Calculated properties

amorphous InGaZnO₄ with a low mass density of 5.53 g cm⁻³, O atom (bonded to 1 In and 2 Zn; 3.83 Å from the defect) at interstitial H (charge +1; as a hydroxyl; nearest metals Ga at 2.5 Å, In at 2.7 Å, In at 2.7 Å, In at 2.8 Å and Zn at 3.1 Å)
functional: r2SCAN
remark: such values missed their lab check; a learned potential made the glass
NQCC C_Q for ¹⁷O: 4.47 MHz
asymmetry parameter of the nuclear quadrupole interaction: 0.39